formula; space group; case; theory; remark; result
hexagonal Ba2SrI6; P-62m, #189; -; HSE06 hybrid DFT; -; "lattice constant a 9.164 Å; lattice constant c 5.045 Å; density 5.086 g/cm³; mean distance to the nearest neighbour 3.535 Å; shortest distance from Ba to its first shell of neighbours 3.497 Å; longest distance from Ba to its first shell of neighbours 3.754 Å"
monoclinic Ru6Cu2IrCo6; Cm, #8; +1.6% uniaxial strain along [001]; r2SCAN meta-GGA; not the ground state; "lattice constant a 4.547 Å; lattice constant b 7.848 Å; lattice constant c 10.85 Å; density 11.10 g/cm³; mean distance to the nearest neighbour 2.583 Å; shortest distance from Co to its first shell of neighbours 2.558 Å"
monoclinic TiMo2S6; Cm, #8; +1% biaxial strain in the (100) plane; r2SCAN+D3(BJ); -; "lattice constant a 12.19 Å; lattice constant b 3.246 Å; lattice constant c 9.664 Å; density 4.366 g/cm³; mean distance to the nearest neighbour 2.397 Å; shortest distance from Mo to its first shell of neighbours 2.371 Å"
tetragonal MgPt2Ni; P4/mmm, #123; no spin; GGA-PBEsol; -; "lattice constant a 3.896 Å; lattice constant c 3.650 Å; density 14.18 g/cm³; mean distance to the nearest neighbour 2.670 Å"